First-principles data

A neutral S monovacancy (6-fold site) in trigonal Mn2Ga2S5 (space group P-3m1) (supercell of 36 atoms) was studied in r2SCAN+rVV10 (remark: not the ground state; doubtful: the moment doesn't fit the electron count, so bands are partly filled on this k-mesh), where its net μ_spin per cell equals 38.58 Bohr magnetons and its highest spin moment of any atom equals 4.436 Bohr magnetons. Within r²SCAN, a neutral H monovacancy in monoclinic BaHBr2 (space group P2/m) (supercell of 32 atoms) is found to have a net μ_spin per cell of 1 Bohr magnetons and a highest spin moment of any atom of 0.876 Bohr magnetons. Within mBEEF, a Ru atom occupying a Be lattice site in B3 BeTe (1-in-27 replacement) is found to have a net μ_spin per cell of 1.999 Bohr magnetons and a highest spin moment of any atom of 1.367 Bohr magnetons. Within TM, a Pb atom occupying a Ga lattice site (site 1 of 3) in rhombohedral Ga3Al5P8 (space group R3m) (1-in-9 replacement) (remark: doubtful) is found to have a net μ_spin per cell of 0.250 Bohr magnetons and a highest spin moment of any atom of 0.031 Bohr magnetons. Within PBEsol, a N atom occupying an O lattice site (2-fold site) in orthorhombic GdSeO3Cl (space group Pnma) (1-in-12 replacement) is found to have a net μ_spin per cell of 29 Bohr magnetons and a highest spin moment of any atom of 6.870 Bohr magnetons. Nb substituting for Ge in alpha-GeSe (space group Pnma) (12.5% Nb) was studied in LDA (remark: doubtful), where its net μ_spin per cell equals 0.088 Bohr magnetons and its highest spin moment of any atom equals 0.060 Bohr magnetons. Within LDA, Na substituting for Zn in ilmenite-type ZnSiO3 (space group R-3) (1 in 8) (remark: doubtful: the moment doesn't fit the electron count, so bands are partly filled on this k-mesh) is found to have a net μ_spin per cell of 0.873 Bohr magnetons and a highest spin moment of any atom of 0.059 Bohr magnetons. An Ag atom occupying a Pb lattice site in α-PbO (space group P4/nmm) (dopant: Ag, 12.5%) was studied in r²SCAN, where its net μ_spin per cell equals 1 Bohr magnetons and its highest spin moment of any atom equals 0.403 Bohr magnetons.